crystal	space group	case	theory	remark	result
Ni4PdCo	P4mm	-	HSE06	doubtful: the cell isn't fully relaxed	density of states within about 0.4 eV of the Fermi energy 0.410 states/eV per atom; spin polarisation near the Fermi level -51.65 %; largest on-site spin moment 2.399 Bohr magnetons
Sn6Mn6Lu	P6/mmm	antimony atom occupying a tin lattice site (site 2 of 3), sublattice concentration 1/18	r2SCAN+rVV10	-	density of states within about 0.4 eV of the Fermi energy 0.659 states/eV per atom; spin polarisation near the Fermi level -43.48 %; net spin magnetisation per cell 61.49 Bohr magnetons; largest on-site spin moment 3.754 Bohr magnetons